{"compound": "α-SnS", "space_group": "Pnma", "system": "electrons", "method": "r²SCAN with spin–orbit coupling", "remark": "The undoped crystal's own electrons and holes change the coefficient by 10 μV/K or more up to 10¹⁸ per cm³ at 900 K, and the second set's often at heavier doping and lower temperature too. Those values hang on the gap, and on giving electrons and holes the same relaxation time. r2SCAN usually makes a gap too narrow. HSE06 gives these bands a gap of 1.17 eV", "thermopower S with 1e+18 carriers/cm³ at room temperature [μV/K]": -390, "thermopower S with 1e+19 carriers/cm³ at room temperature [μV/K]": -200, "thermopower S with 1e+20 carriers/cm³ at room temperature [μV/K]": -70, "thermopower S with 1e+21 carriers/cm³ at room temperature [μV/K]": -40}
{"compound": "tellurium tetrafluoride", "space_group": "P2₁2₁2₁", "system": "holes", "method": "HSE06 with spin–orbit coupling", "thermopower S with 1e+18 carriers/cm³ at room temperature [μV/K]": 639, "thermopower S with 1e+19 carriers/cm³ at room temperature [μV/K]": 441, "thermopower S with 1e+20 carriers/cm³ at room temperature [μV/K]": 250, "thermopower S with 1e+21 carriers/cm³ at room temperature [μV/K]": 96}
{"compound": "calcite-type aluminum orthoborate", "space_group": "R3̄c", "system": "electrons", "method": "r²SCAN with spin–orbit coupling", "thermopower S with 1e+18 carriers/cm³ at room temperature [μV/K]": -552, "thermopower S with 1e+19 carriers/cm³ at room temperature [μV/K]": -355, "thermopower S with 1e+20 carriers/cm³ at room temperature [μV/K]": -170, "thermopower S with 1e+21 carriers/cm³ at room temperature [μV/K]": -47}
{"compound": "ZnSeO3·H2O", "space_group": "P21/c", "system": "holes", "method": "r²SCAN with spin–orbit coupling", "thermopower S with 1e+18 carriers/cm³ at room temperature [μV/K]": 721, "thermopower S with 1e+19 carriers/cm³ at room temperature [μV/K]": 523, "thermopower S with 1e+20 carriers/cm³ at room temperature [μV/K]": 326, "thermopower S with 1e+21 carriers/cm³ at room temperature [μV/K]": 141}
{"compound": "ordered inverse spinel magnesium orthotitanate", "system": "holes", "method": "HSE06 with spin–orbit coupling", "thermopower S with 1e+18 carriers/cm³ at room temperature [μV/K]": 768, "thermopower S with 1e+19 carriers/cm³ at room temperature [μV/K]": 570, "thermopower S with 1e+20 carriers/cm³ at room temperature [μV/K]": 372, "thermopower S with 1e+21 carriers/cm³ at room temperature [μV/K]": 178}
{"compound": "SrB₂C₂", "space_group": "I4/mcm", "system": "electrons", "method": "r²SCAN with spin–orbit coupling", "remark": "The undoped crystal's own electrons and holes change the coefficient by 10 μV/K or more up to 10¹⁸ per cm³ at 600 K and up to 10¹⁹ at 900 K, and the second set's often at heavier doping and lower temperature too. Those values, of which some even have their sign reversed, hang on the gap, and on giving electrons and holes the same relaxation time. r2SCAN usually makes a gap too narrow. HSE06 gives these bands a gap of 0.85 eV", "thermopower S with 1e+18 carriers/cm³ at room temperature [μV/K]": -517, "thermopower S with 1e+19 carriers/cm³ at room temperature [μV/K]": -320, "thermopower S with 1e+20 carriers/cm³ at room temperature [μV/K]": -136, "thermopower S with 1e+21 carriers/cm³ at room temperature [μV/K]": -36}
{"compound": "anatase titania", "system": "holes", "method": "HSE06 with spin–orbit coupling", "thermopower S with 1e+18 carriers/cm³ at room temperature [μV/K]": 671, "thermopower S with 1e+19 carriers/cm³ at room temperature [μV/K]": 473, "thermopower S with 1e+20 carriers/cm³ at room temperature [μV/K]": 278, "thermopower S with 1e+21 carriers/cm³ at room temperature [μV/K]": 119}
{"compound": "yttrium scandium indium selenide (Y₂ScIn₃Se₆)", "space_group": "C2/m", "system": "electrons", "method": "r²SCAN with spin–orbit coupling", "remark": "The undoped crystal's own electrons and holes change the coefficient by 10 μV/K or more up to 10¹⁸ per cm³ at 600 K and up to 10¹⁹ at 900 K, and the second set's often at heavier doping and lower temperature too. Those values, of which some even have their sign reversed, hang on the gap, and on giving electrons and holes the same relaxation time. r2SCAN usually makes a gap too narrow. HSE06 gives these bands a gap of 0.95 eV", "thermopower S with 1e+18 carriers/cm³ at room temperature [μV/K]": -657, "thermopower S with 1e+19 carriers/cm³ at room temperature [μV/K]": -459, "thermopower S with 1e+20 carriers/cm³ at room temperature [μV/K]": -263, "thermopower S with 1e+21 carriers/cm³ at room temperature [μV/K]": -82}
{"compound": "silver palladium oxide (Ag₂PdO₂)", "space_group": "Immm", "system": "holes", "method": "r²SCAN with spin–orbit coupling", "remark": "The undoped crystal's own electrons and holes change the coefficient by 10 μV/K or more up to 10¹⁸ per cm³ at 300 K, up to 10²⁰ at 600 K and up to 10²⁰ at 900 K, and the second set's often at heavier doping and lower temperature too. Those values, of which some even have their sign reversed, hang on the gap, and on giving electrons and holes the same relaxation time. r2SCAN usually makes a gap too narrow. HSE06 gives these bands a gap of 1.10 eV", "thermopower S with 1e+18 carriers/cm³ at room temperature [μV/K]": 476, "thermopower S with 1e+19 carriers/cm³ at room temperature [μV/K]": 391, "thermopower S with 1e+20 carriers/cm³ at room temperature [μV/K]": 200, "thermopower S with 1e+21 carriers/cm³ at room temperature [μV/K]": 67}
{"compound": "SnNS", "space_group": "P2₁/c", "system": "holes", "method": "r²SCAN with spin–orbit coupling", "thermopower S with 1e+18 carriers/cm³ at room temperature [μV/K]": 529, "thermopower S with 1e+19 carriers/cm³ at room temperature [μV/K]": 334, "thermopower S with 1e+20 carriers/cm³ at room temperature [μV/K]": 153, "thermopower S with 1e+21 carriers/cm³ at room temperature [μV/K]": 41}
{"compound": "Pd3TlH", "space_group": "Pm-3m", "system": "holes", "method": "HSE06 with spin–orbit coupling", "thermopower S with 1e+18 carriers/cm³ at room temperature [μV/K]": 8, "thermopower S with 1e+19 carriers/cm³ at room temperature [μV/K]": 8, "thermopower S with 1e+20 carriers/cm³ at room temperature [μV/K]": 8, "thermopower S with 1e+21 carriers/cm³ at room temperature [μV/K]": 8}
{"compound": "rubidium zinc hydride (Rb₂ZnH₄)", "space_group": "Pnma", "system": "electrons", "method": "r²SCAN with spin–orbit coupling", "thermopower S with 1e+18 carriers/cm³ at room temperature [μV/K]": -564, "thermopower S with 1e+19 carriers/cm³ at room temperature [μV/K]": -368, "thermopower S with 1e+20 carriers/cm³ at room temperature [μV/K]": -186, "thermopower S with 1e+21 carriers/cm³ at room temperature [μV/K]": -49}
{"compound": "La₂SiO₄(CN₂)", "space_group": "P1̄", "system": "holes", "method": "HSE06 with spin–orbit coupling", "thermopower S with 1e+18 carriers/cm³ at room temperature [μV/K]": 629, "thermopower S with 1e+19 carriers/cm³ at room temperature [μV/K]": 431, "thermopower S with 1e+20 carriers/cm³ at room temperature [μV/K]": 235, "thermopower S with 1e+21 carriers/cm³ at room temperature [μV/K]": 63}
{"compound": "BaSn(BO₃)₂", "space_group": "R3̄", "system": "electrons", "method": "HSE06 with spin–orbit coupling", "thermopower S with 1e+18 carriers/cm³ at room temperature [μV/K]": -449, "thermopower S with 1e+19 carriers/cm³ at room temperature [μV/K]": -256, "thermopower S with 1e+20 carriers/cm³ at room temperature [μV/K]": -97, "thermopower S with 1e+21 carriers/cm³ at room temperature [μV/K]": -30}
{"compound": "TeO2", "space_group": "Fdd2", "system": "holes", "method": "r²SCAN with spin–orbit coupling", "thermopower S with 1e+18 carriers/cm³ at room temperature [μV/K]": 720, "thermopower S with 1e+19 carriers/cm³ at room temperature [μV/K]": 522, "thermopower S with 1e+20 carriers/cm³ at room temperature [μV/K]": 326, "thermopower S with 1e+21 carriers/cm³ at room temperature [μV/K]": 147}
{"compound": "stannite Cu₂ZnGeTe₄", "system": "holes", "method": "HSE06 with spin–orbit coupling", "thermopower S with 1e+18 carriers/cm³ at room temperature [μV/K]": 380, "thermopower S with 1e+19 carriers/cm³ at room temperature [μV/K]": 212, "thermopower S with 1e+20 carriers/cm³ at room temperature [μV/K]": 80, "thermopower S with 1e+21 carriers/cm³ at room temperature [μV/K]": 27}